Computed values

| Formula | Space group | System | Functional | Remark | Formation energy [eV] |
|---|---|---|---|---|---|
| ordered LiBa0.5Sr0.5Sb | P-3m1 | neutral Sr_Li center, 24-atom cell, from the pure elements | r²SCAN+D3(BJ) | doubtful: it includes the strain energy of another functional's geometry | 1.33 |